DFT results

Sr2ZnPBi (P21/m); HISS+SOC; theoretical VBM–CBM gap: 0.88 eV
BaFeMnP<sub>2</sub> (I-4m2), (100) face, d<sub>slab</sub> = 5.7 Å; HSE06 (remark: doubtful: it includes the strain energy of another functional's geometry); surface energy: 1.01 J/m²
Ga<sub>6</sub>HfZn (P4/mmm), neutral Zn<sub>Hf</sub> center, 32 atoms per supercell; PBEsol; electronic DOS in a window of about ±0.4 eV centered on the Fermi energy: 0.388 states/eV per atom
okayamalite (B<sub>2</sub>Ca<sub>2</sub>O<sub>7</sub>Si), S<sub>O</sub> center (next to 2 B), 1 out of 28; PBEsol; ΔE<sub>sub</sub>: 6.22 eV
PdSnS (P213), neutral Sn vacancy, 24-atom cell, from the pure elements; PBEsol; energy of formation: 3.02 eV
MoSiV<sub>2</sub> (Ama2), (110) face, d<sub>slab</sub> = 3.8 Å; PBEsol; surface energy: 2.90 J/m²
spinel zinc gallate (Fd-3m); HSE06; theoretical maximum gap around the Fermi energy: 4.391 eV; theoretical electronic gap between occupied and empty levels: 4.391 eV
Li<sub>2</sub>MgSe<sub>4</sub>Zr (P2/m); r2SCAN; cell volume per atom: 20.7 Å³/atom
CsCuF<sub>3</sub> (P4/mbm), (101) face, d<sub>slab</sub> = 11.7 Å; PBEsol (remark: doubtful); WF: 5.43 eV
Sr<sub>3</sub>Zn<sub>11</sub> (Immm); MACE-MPA-0 (machine-learned potential); Voigt–Reuss–Hill shear modulus: 17.19 GPa; Hill-averaged Young's modulus: 45.45 GPa; ν (Hill average): 0.322
double perovskite Ba<sub>2</sub>InO<sub>6</sub>Sb, Hg<sub>In</sub> center, 1 out of 4; PET-OMat-S (machine-learned potential); ΔE<sub>sub</sub>: 4.32 eV
alpha-magnesium sesquicarbide, (100) face, d<sub>slab</sub> = 15.8 Å; HSE06; theoretical VBM–CBM gap: 2.17 eV
AlS<sub>3</sub>Y<sub>4</sub> (Cmmm), In<sub>Al</sub> center, 1 out of 4; r2SCAN; electronic DOS in a window of about ±0.4 eV centered on the Fermi energy: 0.346 states/eV per atom
CaIrRuSi<sub>2</sub> (I-4m2), neutral Vac<sub>Ir</sub> center, 25-atom cell, μ<sub>i</sub> = μ<sub>i</sub>(pure element); r2SCAN; energy of formation: 3.34 eV
BaVF6 (R-3m), (11-20) surface, 7.4 Å film; r2SCAN; theoretical VBM–CBM gap: 0.82 eV
Nb<sub>5</sub>TaTiV<sub>5</sub> (P2/m); r2SCAN; cell volume per atom: 16.0 Å³/atom
AgTa<sub>8</sub> (I4/mmm), Cd<sub>Ag</sub> center, 1 out of 5; HSE06; ΔE<sub>sub</sub>: -0.08 eV
stannite-type Cu<sub>2</sub>SiTe<sub>4</sub>Zn, Se<sub>Si</sub> center, 1 out of 4; HSE06; theoretical maximum gap around the Fermi energy: 0.586 eV; theoretical electronic gap between occupied and empty levels: 0.586 eV; vs experimental value: undoped Cu2SiTe4Zn (tetragonal, I-42m): band gap 1.47 eV
At<sub>3</sub>Cd (C2), Br<sub>At</sub> center (site 1 of 4), 1 out of 24; r2SCAN+rVV10 (remark: doubtful: it includes the strain energy of another functional's geometry); ΔE<sub>sub</sub>: -0.59 eV
SiV<sub>5</sub> (Cmmm), (010) face, d<sub>slab</sub> = 18.3 Å; r2SCAN; ⟨d<sub>NN</sub>⟩: 2.522 Å; height difference between the highest and lowest nuclei in the film: 16.26 Å; smallest interatomic separation: 2.430 Å
MnPt<sub>7</sub>Si<sub>2</sub> (I4/mmm); PBEsol (remark: not the ground state); cell volume per atom: 15.0 Å³/atom
gamma-zirconium monohydride (P4<sub>2</sub>/mmc), Hf<sub>Zr</sub> center, with 6.25% hafnium; r2SCAN; electronic DOS in a window of about ±0.4 eV centered on the Fermi energy: 0.486 states/eV per atom
Al<sub>3</sub>In<sub>4</sub>P<sub>7</sub> (R3m), O<sub>P</sub> center (site 4 of 7), 1 out of 21; LDA (remark: doubtful: the moment doesn't fit the electron count, so bands are partly filled on this k-mesh); total magnetic moment per cell: 0.740 Bohr magnetons; largest on-site spin moment: 0.116 Bohr magnetons
AsRhSr (P6<sub>3</sub>/mmc), (11-20) face, d<sub>slab</sub> = 8.3 Å; r2SCAN+SOC; electronic DOS in a window of about ±0.2 eV centered on the Fermi energy: 0.633 states/eV per atom